First-principles data

According to DFT-r2SCAN, UPdSb2 [No. 129] (+3% biaxial strain in the (001) plane) has a calculated band gap of 0.0 eV.